HSE predicts that the (100) surface of Pb2SnS3 (Immm) (8.3 Å film) has a calculated VBM–CBM gap of 1.72 eV.